Simulation summary

InGaAl2Se6 (R3, no. 146) was studied in PBEsol (remark: doubtful: the gap is so narrow that the bands may be inverted), where its directionally averaged hole effective mass (harmonic mean) equals 0.481 m₀. Within PBE, Cd2HgZnS4 (P3m1, no. 156) ((0001) in-plane biaxial strain of +0.8%) is found to have a directionally averaged hole effective mass (harmonic mean) of 0.271 m₀, a strain energy per atom of 0.776 meV atom⁻¹ and an avg. in-plane stress (+ = tension) of 0.723 GPa.